Mg5Ag2 in Ibam by DFT-r2SCAN → density of states at the Fermi energy 0.35 per eV per atom
RhZr2Ge2 in C2/m by DFT-r2SCAN → density of states at the Fermi energy 0.42 per eV per atom